Computed values

Mn2NiAu in I4/mmm, (3 0 1) surface by DFT (r2SCAN) => vacuum work function 4.27 eV
Zr4TaWTc4C5 in Pma2, (0 1 0) surface by DFT (PBEsol) => vacuum work function 4.14 eV
ZrRh2Pt in P4/mmm, (101) surface by DFT (r2SCAN) => vacuum work function 4.34 eV
CuAsTe in Pnma, (2 0 1) surface by DFT (r2SCAN) => vacuum work function 4.72 eV